DFT results

With DFT (r2SCAN), we obtain for Ta₃WSi₂Ge₂ in No. 6 a density of 11.98 g cm⁻³, an average nearest-neighbor distance ⟨d_NN⟩ of 2.591 Å, a unit cell dimension a of 5.541 Å, a lattice parameter b of 3.004 Å, a lattice parameter c of 7.727 Å and a lattice parameter β (conventional cell) of 90.15 °.

With DFT (LDA), we obtain for TaGe in No. 194 a density of 10.00 g cm⁻³, an average nearest-neighbor distance ⟨d_NN⟩ of 2.512 Å, a unit cell dimension a of 4.398 Å, a lattice parameter c of 5.024 Å and a mean distance between the tantalum site and the 4 closest atoms of 2.526 Å.

Calculations on SnZr2GeO8 in Pmm2 with DFT-PBEsol yield a density of 6.348 g cm⁻³, an average nearest-neighbor distance ⟨d_NN⟩ of 2.003 Å, a unit cell dimension a of 3.487 Å, a lattice parameter b of 3.534 Å, a lattice parameter c of 10.65 Å and a mean distance between the tin site and the 4 closest atoms of 2.020 Å.

With DFT-PBE, we obtain for Pb2TiSnO6 in P4/mmm a density of 8.475 g cm⁻³, an average nearest-neighbor distance ⟨d_NN⟩ of 2.155 Å, a unit cell dimension a of 4.058 Å, a lattice parameter c of 8.055 Å and a mean distance between the lead site and the 12 closest atoms of 2.863 Å.

With DFT-PBEsol, we obtain for NbSiC₂ in No. 160 a density of 4.957 g cm⁻³, an average nearest-neighbor distance ⟨d_NN⟩ of 1.954 Å, a unit cell dimension a of 3.185 Å, a lattice parameter c of 16.59 Å and a mean distance between the niobium site and the 4 closest atoms of 2.073 Å.

Calculations on PbHgZn6S8 in P3m1 with DFT-PBEsol yield a density of 5.140 g cm⁻³, an average nearest-neighbor distance ⟨d_NN⟩ of 2.382 Å, a unit cell dimension a of 3.850 Å, a lattice parameter c of 26.59 Å and a mean distance between the lead site and the 4 closest atoms of 2.783 Å.

With DFT-PBEsol, we obtain for VGeSi in F222 a density of 6.288 g cm⁻³, an average nearest-neighbor distance ⟨d_NN⟩ of 2.503 Å, a unit cell dimension a of 4.632 Å, a lattice parameter b of 8.151 Å, a lattice parameter c of 8.486 Å and a mean distance between the vanadium site and the 10 closest atoms of 2.625 Å.

With DFT-PBE, we obtain for copper gallium disulfide in No. 160 a density of 4.163 g cm⁻³, an average nearest-neighbor distance ⟨d_NN⟩ of 2.288 Å, a unit cell dimension a of 3.834 Å and a lattice parameter c of 18.55 Å. When CuGaS2 (chalcopyrite, I-42d) is measured, the density is 4.35 g/cm³.

With DFT-PBEsol, we obtain for tetragonal magnesium fluoride a density of 3.135 g cm⁻³, an average nearest-neighbor distance ⟨d_NN⟩ of 1.991 Å, a unit cell dimension a of 4.641 Å, a lattice parameter c of 3.064 Å and a mean distance between the magnesium site and the 6 closest atoms of 1.999 Å. As measured, it has a density of 3.18 g/cm³ (Irtran 1) and a = 4.623, c = 3.052 Å (tetragonal, 298 K).

With DFT (r2SCAN), we obtain for HMnO₂ in No. 31 (remark: not the ground state) a density of 4.298 g cm⁻³, an average nearest-neighbor distance ⟨d_NN⟩ of 1.382 Å, a unit cell dimension a of 2.884 Å, a lattice parameter b of 4.470 Å, a lattice parameter c of 5.271 Å and a mean distance between the manganese site and the 6 closest atoms of 2.051 Å. When HMnO2 (monoclinic, P21/c) is measured, the density is 4.3 g/cm³ (298 K).

With DFT-PBEsol, we obtain for CoCuS₂ in No. 166 a density of 4.988 g cm⁻³, an average nearest-neighbor distance ⟨d_NN⟩ of 2.158 Å, a unit cell dimension a of 3.317 Å, a lattice parameter c of 19.56 Å and a mean distance between the cobalt site and the 6 closest atoms of 2.220 Å.

Calculations on InAl3O6 in Cm with DFT-PBEsol yield a density of 4.535 g cm⁻³, an average nearest-neighbor distance ⟨d_NN⟩ of 1.860 Å, a unit cell dimension a of 12.94 Å, a lattice parameter b of 2.995 Å, a lattice parameter c of 5.590 Å and a lattice parameter β (conventional cell) of 99.43 °.

With DFT-PBEsol, we obtain for Al₃W in No. 139 a density of 7.389 g cm⁻³, an average nearest-neighbor distance ⟨d_NN⟩ of 2.692 Å, a unit cell dimension a of 3.807 Å, a lattice parameter c of 8.210 Å and a mean distance between the tungsten site and the 12 closest atoms of 2.764 Å.

Calculations on MgCo2O3 in Imm2 with DFT-PBE (remark: not the ground state) yield a density of 4.424 g cm⁻³, an average nearest-neighbor distance ⟨d_NN⟩ of 1.966 Å, a unit cell dimension a of 3.250 Å, a lattice parameter b of 9.711 Å, a lattice parameter c of 4.523 Å and a mean distance between the cobalt site and the 4 closest atoms of 1.975 Å.

With DFT-PBEsol, we obtain for bismuth sodium titanate in No. 123 a density of 6.112 g cm⁻³, an average nearest-neighbor distance ⟨d_NN⟩ of 2.075 Å, a unit cell dimension a of 3.853 Å, a lattice parameter c of 7.752 Å and a mean distance between the bismuth site and the 12 closest atoms of 2.667 Å. In the lab, Na0.5Bi0.5TiO3 (alloy, rhombohedral perovskite, R3c) shows a density of 6.01 g/cm³ (ceramic, X-ray density, powder XRD Rietveld).

With DFT (LDA), we obtain for MoTiN₂ in No. 123 a density of 7.567 g cm⁻³, an average nearest-neighbor distance ⟨d_NN⟩ of 2.111 Å, a unit cell dimension a of 2.986 Å, a lattice parameter c of 4.229 Å and a mean distance between the molybdenum site and the 6 closest atoms of 2.112 Å.

Calculations on CaGa4 in I4/mmm with DFT-PBE yield a density of 5.052 g cm⁻³, an average nearest-neighbor distance ⟨d_NN⟩ of 2.724 Å, a unit cell dimension a of 4.400 Å, a lattice parameter c of 10.83 Å and a mean distance between the calcium site and the 16 closest atoms of 3.420 Å. When it is measured, a = 4.365, c = 10.65 Å (BaAl4 type).

Calculations on AlYIn₂N₄ in No. 1 with DFT (r2SCAN) yield a density of 5.668 g cm⁻³, an average nearest-neighbor distance ⟨d_NN⟩ of 2.011 Å, a unit cell dimension a of 5.951 Å, a lattice parameter b of 5.968 Å and a lattice parameter c of 6.985 Å.

Calculations on Ba4HfZr3O12 in Im-3m (-2% biaxial strain in the (001) plane) with DFT (LDA) yield a density of 7.133 g cm⁻³, an average nearest-neighbor distance ⟨d_NN⟩ of 2.212 Å, a shortest O nearest-neighbour distance of 2.025 Å, a longest O–X distance (X = first-shell neighbor) of 2.111 Å and an out-of-plane strain ε_⊥ for the (001) orientation of 1.060 %.

Calculations on zinc-blende SnC in F-43m (-1.6% uniaxial strain along [110]) with DFT-PBEsol yield a density of 6.869 g cm⁻³, an average nearest-neighbor distance ⟨d_NN⟩ of 2.169 Å, a shortest C nearest-neighbour distance of 2.169 Å, a longest C–X distance (X = first-shell neighbor) of 2.178 Å and a mean ε_trans of 0.393 %.

Calculations on NiRu in No. 65 with DFT-PBE yield a density of 10.41 g cm⁻³, an average nearest-neighbor distance ⟨d_NN⟩ of 2.556 Å, a unit cell dimension a of 2.698 Å, a lattice parameter b of 4.351 Å, a lattice parameter c of 4.341 Å and a mean distance between the nickel site and the 14 closest atoms of 2.725 Å.

With DFT (LDA), we obtain for Sc₂ZnSiO₆ in No. 87 a density of 4.965 g cm⁻³, an average nearest-neighbor distance ⟨d_NN⟩ of 1.835 Å, a unit cell dimension a of 5.118 Å, a lattice parameter c of 7.135 Å and a mean distance between the scandium site and the 4 closest atoms of 2.157 Å.

With DFT-PBEsol, we obtain for Mn₂CaP₂ in No. 164 a density of 4.363 g cm⁻³, an average nearest-neighbor distance ⟨d_NN⟩ of 2.357 Å, a unit cell dimension a of 3.730 Å, a lattice parameter c of 6.694 Å and a mean distance between the calcium site and the 6 closest atoms of 2.870 Å.

Calculations on ordered InSb₀.₇₅As₀.₂₅ in No. 215 with DFT-PBE yield a density of 5.378 g cm⁻³, an average nearest-neighbor distance ⟨d_NN⟩ of 2.778 Å, a unit cell dimension a of 6.524 Å and a mean distance between the arsenic site and the 4 closest atoms of 2.731 Å.